DFT results

## α-cristobalite SiO2(101) with 4.9 single silanols per nm², reaction O-AlMe2* + H2 → O-AlHMe* + CH4 (co-reactant's ligand exchange; following O-H* + AlMe3 → O-AlMe2* + CH4; the grafted Al is bonded to one O and one OH of the surface), 1.63 nm² cell
r2SCAN+rVV10 results
newly formed Al–H bond distance in the final state: 1.61 Å